Simulation summary

FeLiO6Pb2 (space group C2/c, monoclinic) / PBEsol (remark: not the ground state) / longitudinal speed of sound in a polycrystal: 4.247 km/s / transverse speed of sound in a polycrystal: 1.907 km/s / elastic Debye temperature: 270.6 K
Al3BaPt2Sr (space group Cm, monoclinic) / PBEsol / longitudinal speed of sound in a polycrystal: 3.999 km/s / transverse speed of sound in a polycrystal: 2.174 km/s / elastic Debye temperature: 255.5 K
TaCoCuAl (space group F-43m) / PBEsol / longitudinal speed of sound in a polycrystal: 5.200 km/s / transverse speed of sound in a polycrystal: 2.383 km/s / elastic Debye temperature: 339.0 K
CoNi2Zn (space group I4/mmm, tetragonal) / PBEsol / longitudinal speed of sound in a polycrystal: 5.805 km/s / transverse speed of sound in a polycrystal: 3.010 km/s / elastic Debye temperature: 452.2 K
Y2ScC (space group C2/c) / PBEsol (remark: doubtful: it relaxed to a cell whose proportions differ from the given one's by over 8%) / longitudinal speed of sound in a polycrystal: 5.035 km/s / transverse speed of sound in a polycrystal: 2.909 km/s / elastic Debye temperature: 340.0 K
FeMnTa2 (space group Fm-3m, cubic) / PET-OMat-S (machine-learned potential) / longitudinal speed of sound in a polycrystal: 4.771 km/s / transverse speed of sound in a polycrystal: 2.357 km/s / elastic Debye temperature: 324.1 K
rock-salt PbSe / r2SCAN / longitudinal speed of sound in a polycrystal: 3.359 km/s / transverse speed of sound in a polycrystal: 1.914 km/s / elastic Debye temperature: 205.0 K; vs experimental value: longitudinal speed of sound = 3200 m/s (300 K, ultrasonic pulse-echo), transverse speed of sound = 1750 m/s (300 K, ultrasonic pulse-echo), Debye temperature = 138 K (cubic, single crystal)
Al3AsBP3 (space group Cm, monoclinic) / r2SCAN / longitudinal speed of sound in a polycrystal: 7.885 km/s / transverse speed of sound in a polycrystal: 4.614 km/s / elastic Debye temperature: 573.9 K
Rb2Li4Ac2Bi3Sb (space group Cm) / PBEsol / longitudinal speed of sound in a polycrystal: 2.803 km/s / transverse speed of sound in a polycrystal: 1.735 km/s / elastic Debye temperature: 179.0 K
Ge2MoSi2V (space group Aem2, orthorhombic) / HSE06 / longitudinal speed of sound in a polycrystal: 7.407 km/s / transverse speed of sound in a polycrystal: 4.565 km/s / elastic Debye temperature: 626.6 K
Co4NiPt3 (space group Immm, orthorhombic) / PBEsol / longitudinal speed of sound in a polycrystal: 5.154 km/s / transverse speed of sound in a polycrystal: 2.721 km/s / elastic Debye temperature: 392.0 K
Zr4Ir4Si3Ge (space group Pm) / PBEsol / longitudinal speed of sound in a polycrystal: 5.715 km/s / transverse speed of sound in a polycrystal: 3.187 km/s / elastic Debye temperature: 419.6 K
PoSr (space group Fm-3m, cubic) / rev-vdW-DF2 / longitudinal speed of sound in a polycrystal: 3.081 km/s / transverse speed of sound in a polycrystal: 1.819 km/s / elastic Debye temperature: 175.2 K
CrGaIrRu (space group F-43m, cubic) / PET-OMat-S (machine-learned potential) (remark: not the ground state) / longitudinal speed of sound in a polycrystal: 5.521 km/s / transverse speed of sound in a polycrystal: 2.971 km/s / elastic Debye temperature: 411.8 K
Ga2GeSnY3 (space group Cm, monoclinic) / PBEsol / longitudinal speed of sound in a polycrystal: 4.652 km/s / transverse speed of sound in a polycrystal: 2.648 km/s / elastic Debye temperature: 309.8 K
AgBC4N4 (space group P-43m, cubic) / PET-MAD-S 1.6 (machine-learned potential) / longitudinal speed of sound in a polycrystal: 4.830 km/s / transverse speed of sound in a polycrystal: 1.285 km/s / elastic Debye temperature: 164.2 K
Ga6Mn5 (space group Immm, orthorhombic) / PBEsol / longitudinal speed of sound in a polycrystal: 4.937 km/s / transverse speed of sound in a polycrystal: 2.466 km/s / elastic Debye temperature: 347.5 K
AgCl6Fr2Sc (space group Fm-3m, cubic) / HSE06 / longitudinal speed of sound in a polycrystal: 2.838 km/s / transverse speed of sound in a polycrystal: 1.369 km/s / elastic Debye temperature: 147.6 K
GeS3Sc5Se2 (space group C2/m, monoclinic) / PBEsol / longitudinal speed of sound in a polycrystal: 6.017 km/s / transverse speed of sound in a polycrystal: 3.595 km/s / elastic Debye temperature: 437.1 K
Al2As6BGaIn2 (space group Cm, monoclinic) / PET-OMAD-S (machine-learned potential) / longitudinal speed of sound in a polycrystal: 4.765 km/s / transverse speed of sound in a polycrystal: 2.644 km/s / elastic Debye temperature: 309.8 K
cubic CdO2 / PBEsol / longitudinal speed of sound in a polycrystal: 5.224 km/s / transverse speed of sound in a polycrystal: 2.456 km/s / elastic Debye temperature: 354.6 K
AlPt3 (space group Pm-3m, cubic) / EAM (force field) / longitudinal speed of sound in a polycrystal: 4.390 km/s / transverse speed of sound in a polycrystal: 1.895 km/s / elastic Debye temperature: 258.4 K
La2NiPdPt8 (space group P-6m2, hexagonal) / PBEsol / longitudinal speed of sound in a polycrystal: 4.414 km/s / transverse speed of sound in a polycrystal: 2.277 km/s / elastic Debye temperature: 290.6 K
spinel Al2CdO4 / HSE06 / longitudinal speed of sound in a polycrystal: 7.539 km/s / transverse speed of sound in a polycrystal: 3.801 km/s / elastic Debye temperature: 580.2 K
Mg2GeO4 (space group Fd-3m) / r2SCAN / longitudinal speed of sound in a polycrystal: 8.645 km/s / transverse speed of sound in a polycrystal: 4.999 km/s / elastic Debye temperature: 766.9 K; vs experimental value: longitudinal speed of sound = 8.54 km/s (spinel, polycrystal), transverse speed of sound = 4.9 km/s (spinel, polycrystal)
Au5InPdSb (space group Amm2, orthorhombic) / PBEsol / longitudinal speed of sound in a polycrystal: 3.288 km/s / transverse speed of sound in a polycrystal: 1.132 km/s / elastic Debye temperature: 146.4 K
In3GaAl4SbAs7 (space group Pm) / MACE-MPA-0 (machine-learned potential) / longitudinal speed of sound in a polycrystal: 4.458 km/s / transverse speed of sound in a polycrystal: 2.323 km/s / elastic Debye temperature: 260.1 K
AgBiSr2 (space group Fm-3m, cubic) / PBEsol / longitudinal speed of sound in a polycrystal: 3.158 km/s / transverse speed of sound in a polycrystal: 1.851 km/s / elastic Debye temperature: 194.5 K
AlCo2NiPt2 (space group C2/m, monoclinic) / PBEsol / longitudinal speed of sound in a polycrystal: 5.115 km/s / transverse speed of sound in a polycrystal: 2.605 km/s / elastic Debye temperature: 374.5 K
Al2BGa2P5 (space group Cm, monoclinic) / PET-OMat-S (machine-learned potential) / longitudinal speed of sound in a polycrystal: 7.215 km/s / transverse speed of sound in a polycrystal: 4.243 km/s / elastic Debye temperature: 526.9 K
Ca6HfS3Se5 (space group Fmm2, orthorhombic) / PBEsol / longitudinal speed of sound in a polycrystal: 4.794 km/s / transverse speed of sound in a polycrystal: 2.841 km/s / elastic Debye temperature: 319.1 K
Cs2K2CdAsP (space group R3m) / PBEsol / longitudinal speed of sound in a polycrystal: 2.677 km/s / transverse speed of sound in a polycrystal: 1.388 km/s / elastic Debye temperature: 134.4 K